DFT-r2SCAN run on LiSi2As3 (space group Cc) finished: hole mass (at 9° from the normal to the ab plane) = 0.16 m_e, hole mass (along b) = 0.99 m_e, hole mass (at 9° from a) = 2.5 m_e
DFT-HSE06 run on CaTi4O9 (space group P4/n) finished: calculated band gap = 4.36 eV
DFT-r2SCAN run on Ba3ZrF10 (space group Cmcm) finished: r2SCAN gap without the coupling = 6.71 eV
DFT-r2SCAN run on ZnIn2Ga3 (space group Cm) finished: bulk modulus = 53 GPa
DFT-r2SCAN run on Ag3GeF8 (space group C222) finished: Curie Weiss temperature = 119 K
DFT-r2SCAN run on V4ZnC2As (space group P-6m2) finished: nearest neighbours (V–C) = 2.01 Å, nearest neighbours (V–As) = 2.50 Å, nearest neighbours (V–Zn) = 2.74 Å
DFT-r2SCAN run on MgZr5Ru6 (space group Immm) finished: absorption of a small sphere in water (400 to 700 nm) = 9.6 μm²/μm³, absorption of a small sphere in water (700 to 1350 nm) = 4.9 μm²/μm³
DFT-r2SCAN run on KFe2S3 (space group Cmcm) finished: elastic constant (C11) = 35.8 GPa, elastic constant (C12) = 12.1 GPa, elastic constant (C13) = 10.5 GPa, elastic constant (C22) = 24.8 GPa, elastic constant (C23) = 8.1 GPa, elastic constant (C33) = 80.1 GPa
DFT-r2SCAN run on SrTl2 (space group P63/mmc) finished: plasma frequency = 2.58 eV, rms Fermi velocity = 6.14 ×10⁵ m/s, resistivity times mean free path = 47.8 ×10⁻¹⁶ Ω m², lowest plasma frequency = 2.45 eV, highest plasma frequency = 2.65 eV, resistivity times mean free path along best axis = 47.3 ×10⁻¹⁶ Ω m²
DFT-r2SCAN run on YTi2Co9 (space group R-3m) finished: resistivity times mean free path along worst axis = 17.0 ×10⁻¹⁶ Ω m², spin polarisation of current = 64 %
r2SCAN+rVV10 run on TeSe2 (space group P2_1) finished: elastic constant (C11) = 58.9 GPa, elastic constant (C12) = 11.5 GPa, elastic constant (C13) = 15.9 GPa, elastic constant (C22) = 22.9 GPa, elastic constant (C23) = 9.3 GPa, elastic constant (C33) = 20.2 GPa
DFT-r2SCAN run on Sc2FeSnC (space group P4/mmm) (remark: metallic, and in good metals electrons carry most of the heat) finished: bulk over shear modulus = 1.54, longitudinal sound speed = 6.11 km/s, transverse sound speed = 3.60 km/s, mean sound speed = 3.99 km/s, Debye temperature = 467 K, minimum lattice thermal conductivity = 1.1 W/(m K)
r2SCAN+rVV10 run on WMoTeSeS2 (space group P3m1) finished: shear modulus = 36.5 GPa, Young's modulus = 89.2 GPa, Poisson ratio = 0.22, density = 7.46 g/cm³, hydrostatic bulk modulus = 40.4 GPa, universal anisotropy index = 4.2
DFT-r2SCAN run on CaZrPt2Ga2 (space group P-3m1) finished: resistivity times mean free path along worst axis = 15.1 ×10⁻¹⁶ Ω m²
DFT-r2SCAN run on Ta2VMo3 (space group P4/mmm) (remark: metallic, and in good metals electrons carry most of the heat) finished: electronic thermal conductivity by Wiedemann Franz at 300 K = 120 W/(m K), bulk over shear modulus = 3.54, longitudinal sound speed = 5.18 km/s, transverse sound speed = 2.34 km/s, mean sound speed = 2.64 km/s, Debye temperature = 313 K, minimum lattice thermal conductivity = 0.87 W/(m K)
DFT-r2SCAN run on Mg2Pd6Ag (space group P42/mnm) finished: colour CIELAB (L*) = 81, colour CIELAB (a*) = 1, colour CIELAB (b*) = 4, colour CIELAB (C*) = 4
DFT-r2SCAN run on Li3Y2NpSe6 (space group C2/m) finished: hole mass (along b) = 1.1 m_e, hole mass (at 2° from a) = 1.2 m_e, hole mass (at 2° from the normal to the ab plane) = 11 m_e
r2SCAN+rVV10 run on CsRbGeTe2Se (space group C2/m) finished: mean Bader charge (Cs) = 0.78 e, mean Bader charge (Rb) = 0.80 e, mean Bader charge (Ge) = 0.71 e, mean Bader charge (Te) = -0.75 e, mean Bader charge (Se) = -0.79 e
DFT-r2SCAN run on Zr4V3WFe4 (space group Amm2) finished: resistivity times mean free path along worst axis = 104 ×10⁻¹⁶ Ω m²
DFT-r2SCAN run on CaLa2TiO6 (space group P2_1/c) finished: electron density of states mass = 2.3 m_e, effective density of conduction states at 300 K = 8.8e+19 per cm³, distance to the next conduction band = 0.00 eV, hole mass = 4.1 m_e, hole density of states mass = 11 m_e, effective density of valence states at 300 K = 9.1e+20 per cm³
DFT-r2SCAN run on Mg4InGa2 (space group R-3m) finished: resistivity times mean free path along worst axis = 17.6 ×10⁻¹⁶ Ω m²
DFT-r2SCAN run on La4CoRu3Si4 (space group P-4m2) finished: reflectance (450 nm) = 41 %, reflectance (550 nm) = 47 %, reflectance (633 nm) = 46 %, reflectance (650 nm) = 45 %
DFT-r2SCAN run on Ca2HoTaO6 (space group P2_1/c) finished: electron mass (along b) = 0.95 m_e, electron mass (at 12° from the normal to the ab plane) = 1.0 m_e, electron mass (at 12° from a) = 1.3 m_e
r2SCAN+rVV10 run on RbKPb2As2 (space group P3m1) finished: electron density of states mass = 0.29 m_e, effective density of conduction states at 300 K = 3.8e+18 per cm³, distance to the next conduction band = 0.28 eV, hole mass = 0.44 m_e, hole density of states mass = 1.5 m_e, effective density of valence states at 300 K = 4.4e+19 per cm³
DFT-r2SCAN run on Zr5O2 (space group C2/c) finished: elastic constant (C11) = 278 GPa, elastic constant (C12) = 94.4 GPa, elastic constant (C13) = 80.8 GPa, elastic constant (C22) = 248 GPa, elastic constant (C23) = 116 GPa, elastic constant (C33) = 250 GPa
DFT-HSE06 run on MgMn2WO6 (space group P2_1/c) finished: sizes of the largest moments within atomic spheres (Mn) = 4.20 μB
DFT-r2SCAN run on Rh6CuZn (space group C2/m) finished: elastic constant (C11) = 384 GPa, elastic constant (C12) = 194 GPa, elastic constant (C13) = 149 GPa, elastic constant (C22) = 336 GPa, elastic constant (C23) = 199 GPa, elastic constant (C33) = 380 GPa
DFT-HSE06 run on NaBiCd2O4 (space group I-4m2) finished: calculated band gap = 1.45 eV
DFT-r2SCAN run on TaNbNi (space group Ima2) finished: formation energy = -0.21 eV per atom
DFT-r2SCAN run on Zr2Pd9Au (space group P4/mmm) (remark: metallic, and in good metals electrons carry most of the heat) finished: bulk over shear modulus = 2.51, longitudinal sound speed = 4.82 km/s, transverse sound speed = 2.46 km/s, mean sound speed = 2.75 km/s, Debye temperature = 326 K, minimum lattice thermal conductivity = 0.86 W/(m K)
DFT-r2SCAN run on BaLa(BO3)2 (space group C2/c) finished: magnetic moment = 0.10 μB per atom
DFT-HSE06 run on ZnIBr (space group Ima2) finished: calculated least direct gap = 4.52 eV, calculated band gap with spin-orbit coupling = 4.24 eV, calculated least direct gap with spin-orbit coupling = 4.24 eV